Calculated properties

Y3Cu11 (011) surface (Immm)
functional: DFT-r2SCAN
remark: on (011), next to Cu and Y
energy of CH4's fragments side by side in r2SCAN: -0.20 eV

FeGa2Se4 (I-4), elements: metals
functional: DFT-r2SCAN
energy of the cheapest swap of two unlike atoms: 0.20 eV

Zr2Co3Si5 (Ibam)
functional: DFT-r2SCAN
remark: the magnetic order is undecided
net magnetic moment: 0.0 μB per atom

LiGeBO4 (I-4)
functional: DFT-HSE06
formation energy: -2.2 eV per atom